DFT results

Within HSE06+D3, Hf2ZrSSe5 [Cm] is found to have an average distance from Zr to its 6 nearest neighbors of 2.660 angstrom and an average distance from Hf to its 6 nearest neighbors of 2.639 angstrom.
Ca$_3$HfSb$_6$Zr$_2$ [Cm, No. 8] was studied in r²SCAN, where its average distance from Zr to its 6 nearest neighbors equals 2.950 angstrom and its average distance from Hf to its 6 nearest neighbors equals 2.929 angstrom.
BaO$_5$SiZr [C2/c, No. 15] was studied in GGA-PBEsol, where its average distance from Zr to its 6 nearest neighbors equals 2.103 angstrom.
Within r²SCAN, Al$_4$O$_{10}$SiZr [Amm2, No. 38] is found to have an average distance from Zr to its 6 nearest neighbors of 2.085 angstrom.
Within r2SCAN+rVV10, ZrTaSn2S4Se4 [C2/m] is found to have an average distance from Zr to its 6 nearest neighbors of 2.681 angstrom and an average distance from Ta to its 6 nearest neighbors of 2.609 angstrom.
strontium zirconium trioxide [C2/m, No. 12] was studied in r²SCAN, where its average distance from Zr to its 6 nearest neighbors equals 2.131 angstrom.
O$_6$PbSr$_2$Zr [P2$_1$/c, No. 14] was studied in r²SCAN, where its average distance from Zr to its 6 nearest neighbors equals 2.095 angstrom and its average distance from Pb to its 6 nearest neighbors equals 2.171 angstrom.
Within HSE, Cl$_2$HfS$_4$Tl$_2$Zr [Pm, No. 6] is found to have an average distance from Zr to its 6 nearest neighbors of 2.551 angstrom.
Within HSE06+D3, Hf$_2$S$_8$TiZr [Pm, No. 6] is found to have an average distance from Zr to its 6 nearest neighbors of 2.540 angstrom and an average distance from Ti to its 6 nearest neighbors of 2.447 angstrom.